- reaction Ti(CH3CH(CH3)O)3N* + H* → Ti(CH3CH(CH3)O)2N* + CH3CH(CH3)OH* on N/Ti-terminated TiN(100): harmonic transition-state theory on rev-vdW-DF2 (remark: this method missed its lab check on barriers; the saddle is only one stage's, and another may be higher; DFT didn't follow the whole path) log10 of the forward rate constant in s⁻¹ at 200 °C, per site at unit coverages -1.7, log10 of the forward rate constant in s⁻¹ at 300 °C, per site at unit coverages 0.9, log10 of the forward rate constant in s⁻¹ at 400 °C, per site at unit coverages 2.6, log10 of the site-normalized backward rate constant in s⁻¹ at unit coverages, 300 °C 9.0
- H-transfer step from adsorbed CH3OH to the Rh(211) surface, CH3OH* → CH2OH* + H*: harmonic transition-state theory on optB88-vdW//rev-vdW-DF2 (remark: the same calculation in rev-vdW-DF2 missed its lab check on barriers) lg(k_fwd/s⁻¹) at 200 °C 7.1, lg(k_fwd/s⁻¹) at 300 °C 7.9, lg(k_fwd/s⁻¹) at 400 °C 8.5, log10 of the site-normalized backward rate constant in s⁻¹ at unit coverages, 300 °C 5.3, log10 of the reactive uptake coefficient per gas-surface collision at T = 300 °C -0.9